Within r2SCAN, Ru2 Sc1 Sn1 (Fm3̄m, No. 225) is found to have a Re(ε) at 633 nm of 11 and an absorptive part ε2 of the complex permittivity for 633 nm light of 19.

Within r2SCAN, Cu4 Si1 Sr1 (Cmmm, No. 65) is found to have a Re(ε) at 633 nm of -7.3 and an absorptive part ε2 of the complex permittivity for 633 nm light of 9.8.

Within r2SCAN, Al10 Ru2 Y1 (Cmcm, No. 63) is found to have a Re(ε) at 633 nm of 10 and an absorptive part ε2 of the complex permittivity for 633 nm light of 35.

Hf3TiIn (Cmcm) was studied in r2SCAN, where its Re(ε) at 633 nm equals -3.0 and its absorptive part ε2 of the complex permittivity for 633 nm light equals 22.

Ge1 Mo1 Zr1 (Pnma, No. 62) was studied in r2SCAN, where its Re(ε) at 633 nm equals 7.5 and its absorptive part ε2 of the complex permittivity for 633 nm light equals 23.

Within r2SCAN, S1 Sc2 Zr1 (R3m, No. 160) is found to have a Re(ε) at 633 nm of -0.33 and an absorptive part ε2 of the complex permittivity for 633 nm light of 17.

Within r2SCAN, Al13 Co4 (C2/m, No. 12) is found to have a Re(ε) at 633 nm of 13 and an absorptive part ε2 of the complex permittivity for 633 nm light of 22.

Within r²SCAN+rVV10, Au2 Po1 S1 (Cm, No. 8) is found to have a Re(ε) at 633 nm of 3.6 and an absorptive part ε2 of the complex permittivity for 633 nm light of 20.

Al5 La2 Zn3 (P4̄m2, No. 115) was studied in r2SCAN, where its Re(ε) at 633 nm equals -5.8 and its absorptive part ε2 of the complex permittivity for 633 nm light equals 28.

Within r2SCAN, WRh2Pt4 (C2/m) is found to have a Re(ε) at 633 nm of -10 and an absorptive part ε2 of the complex permittivity for 633 nm light of 43.

Within r2SCAN, LaFe4P12 (Im-3) is found to have a Re(ε) at 633 nm of 28 and an absorptive part ε2 of the complex permittivity for 633 nm light of 7.7.

Ge2 Ni9 Sn1 (P4/mmm, No. 123) was studied in r2SCAN, where its Re(ε) at 633 nm equals -16 and its absorptive part ε2 of the complex permittivity for 633 nm light equals 24.

Within r2SCAN, Au2 Ge1 La2 Pd4 (I4/mmm, No. 139) is found to have a Re(ε) at 633 nm of -4.1 and an absorptive part ε2 of the complex permittivity for 633 nm light of 13.

Ag2TeSe2 (C2/m) was studied in r²SCAN+rVV10, where its Re(ε) at 633 nm equals 10 and its absorptive part ε2 of the complex permittivity for 633 nm light equals 19.

Ag1 Ga2 Pd7 (I4/mmm, No. 139) was studied in r2SCAN, where its Re(ε) at 633 nm equals -4.9 and its absorptive part ε2 of the complex permittivity for 633 nm light equals 18.

Within r2SCAN, CaPt3Si2 (C2/m) is found to have a Re(ε) at 633 nm of -6.8 and an absorptive part ε2 of the complex permittivity for 633 nm light of 17.